formula, space group, system, method, remark, result
Si, Fd-3m, "Si-site Ge at a perfect (undissociated) screw dislocation, Burgers vector 1/2⟨110⟩, line along ⟨110⟩, core structure: glide set, reconstructed with a double period, one defect per 15.4 Å of line", HSE06 on r2SCAN geometries, not checked against measurements, "lowest-formation-energy charge state in the dislocation core, E_F at midgap 0.00 e; lowest-formation-energy charge state in the bulk crystal, E_F at midgap 0.00 e"
rutile GeO₂ (P42/mnm) with H at 2.08% of the O positions and a dopant density of 1.5 × 10²¹ /cm³, -, "periodic dopants in charge state q = 0, undoped lattice parameters from r2SCAN, w/o SOC", TASK on r2SCAN geometries, "the same calculation in HSE06 missed its lab check; dopant states pin the Fermi level, so the carrier count is an estimate", "cc component of the optical mass tensor for undoped host bands rigidly filled to the same electron density 0.351 mₑ; free-carrier optical mass for light polarized perpendicular to c (rigid-band host, equal electron concentration) 0.433 mₑ"
IrCl₃ on Si-precovered Ir(111) (7.8 Si/nm²), -, supercell area of 1.03 nm², optB88-vdW//rev-vdW-DF2, the same calculation in rev-vdW-DF2 missed its lab check on clean surfaces; the surface itself rearranges; a pose with a barely broken bond is lower; an adsorbed state may be short-lived; it may split as it lands, adsorption energy ΔE_ads (exothermic negative) -5.00 eV
homogeneous gas-phase protolytic reaction between IrH₂F₄ and H₂ producing IrH₃F₃ and HF, -, -, ωB97X-D3(BJ), -, "H-F distance (new bond, second product) 0.93 Å; H–F Mayer bond order in the second product (new bond) 0.97"
β-Si3N4, P63/m, "Tc on Si's site, net spin 2 μB at charge +1 and 1 μB at charge 0", HSE06, -, ΔQ in the one-dimensional configuration coordinate diagram (+1/0) 1.15 amu^½ Å; largest single-atom relaxation between charge states +1 and 0 0.09 Å
"EtSH adsorbed on hydroxylated α-Al2O3(1-102), with 4.1 terminal OH and 4.1 bridging OH per nm²", -, "coverage 0.82 per nm², reacted: split into C2H5S (on Al) and H (on O), 1 S-H bond opened", ωB97M-V//r2SCAN+rVV10, not checked against measurements; other products may be lower, "ΔE_ads, reactive, from the gas phase (exothermic < 0) -1.15 eV"
W, Im-3m, "Ru impurity on the (110) surface, stepped (5 4 -1) surface without reconstruction, 11.6 Å terraces, steps parallel to [1-11], one first-layer W at the terrace center replaced by Ru for every 8.2 Å of step", PBEsol, -, Δz above the unrelaxed top layer of the terrace -0.18 Å; shortest Ru-W interatomic distance 2.60 Å
"Ge(100)-(2×1), with one OH and one H on each dimer, and every OH on the same side of the row", -, "surface O atom (bonded to Ge, and to In of the adsorbate; level with the adsorbate-free surface's top heavy atom) beside the adsorbed product of the step O-H* + InMe3 → O-InMe2* + CH4, coverage 0.78 per nm²", PBEsol ΔSCF on r2SCAN+rVV10 geometries, "its lab check passed, but had no case like this; the product may have lower forms", "E_B(O 1s) (adsorbate-free surface E_vac = 0, calibrated to one experimental line) 534.05 eV"
TiN, Fm-3m, "ordered alloy with Cu on 1 of 8 Ti sites, neutral Ti7CuN8 cell of symmetry R3m, in tension along [100], other stresses relaxed", r2SCAN, "the cell distorts with no load, and only one orientation of that was followed", length of the most stretched Cu–N bond at 0% tensile strain 2.384 Å; length of the most stretched Cu–N bond at 1% tensile strain 2.479 Å; length of the most stretched Cu–N bond at 2.5% tensile strain 2.594 Å; length of the most stretched Cu–N bond at 5% tensile strain 2.742 Å; length of the most stretched Cu–N bond at 6.2% tensile strain 2.811 Å; length of the most stretched Cu–N bond at 7.5% tensile strain 2.875 Å
gas-phase oxidative addition Ir(EtCp)(CO) + H2O → IrH(EtCp)(OH)(CO), -, -, PBE0-D3(BJ)//ωB97X-D3(BJ), the same calculation in ωB97M-V missed its lab check on transition metals' reaction enthalpies; strong spin-orbit coupling is left out, Δ_rH(298 K) -131.2 kJ mol⁻¹
"thermal ALD of CuAl on Al/Cu-terminated η2-CuAl(001) (axes b < c < a) from Cu(hfac)2, then Al(CH3CH(CH2)CH3)3", -, "doses: 10 Pa for 2 s then 100 Pa for 10 s, with 5 s purges, hfac: hexafluoroacetylacetonate", a mean-field microkinetic model on rev-vdW-DF2 (worse than guessing on published processes), "this model missed its lab check; the precursor already loosens a ligand as it lands; the model has no sink for the precursor's carbon, so any that stays limits growth; saturation is unsure, as dense layers rebuild the surface; no growth of CuAl, with solid Al2O3 favoured; that may be false, as this functional puts deposition too far uphill; the co-reactant alone keeps depositing its own metal", net Al growth per cycle at 100 °C 0.00 atoms/nm²; net Cu growth per cycle at 100 °C 0.00 atoms/nm²; net Al growth per cycle at 200 °C 0.00 atoms/nm²; net Cu growth per cycle at 200 °C 0.00 atoms/nm²; net Al growth per cycle at 300 °C 0.00 atoms/nm²; net Cu growth per cycle at 300 °C 0.00 atoms/nm²
the gas-phase silylation NiCp(NO) + SiH4 → Ni(SiH3)(NO) + CpH, -, -, transition-state theory with Eckart tunneling on PBE0-D3(BJ)//ωB97X-D3(BJ), not checked against measurements; spin-contaminated, log₁₀ of the rate coefficient in cm³ molecule⁻¹ s⁻¹ at 100 °C in the high-pressure limit -33.0; log₁₀ of the rate coefficient in cm³ molecule⁻¹ s⁻¹ at 200 °C in the high-pressure limit -28.4; log₁₀ of the rate coefficient in cm³ molecule⁻¹ s⁻¹ at 300 °C in the high-pressure limit -25.4; log₁₀ of the rate coefficient in cm³ molecule⁻¹ s⁻¹ at 400 °C in the high-pressure limit -23.2